Calculated properties

Q: What does DFT (r2SCAN) give for the neutral N_{i} defect in AsBa2NZn [P21/m, No. 11] (30-atom supercell)?
A: The total spin magnetic moment of the cell is 1 μB and the maximum spin magnetic moment on a single atom is 0.217 μB.